Computed values

We ran DFT (PBEsol) on MgCd2ZnS4 (space group Pm) and found that its compression modulus is 64 GPa.
We ran PET-OMAD-S (machine-learned potential) on MoRuW2 (space group Fm-3m) and found that its compression modulus is 294 GPa.
We ran HSE06 hybrid DFT on AuCu4Li5 (space group Cmmm) and found that its compression modulus is 46 GPa.
We ran rVV10 on PtS5SeSn2 (space group P3m1) and found that its compression modulus is 41 GPa.
We ran DFT (PBEsol) on Ag3MgPd2 (space group P6/mmm) and found that its compression modulus is 111 GPa.
We ran DFT (PBEsol) on Cl3HRb4 (space group Pm-3m) and found that its compression modulus is 16 GPa.
When CoHfMnRh (space group F-43m) is calculated with DFT (PBEsol), the compression modulus is 184 GPa.
When GaNO2Zn2 (space group Cmc21) is calculated with PET-OMat-S (machine-learned potential), the compression modulus is 135 GPa.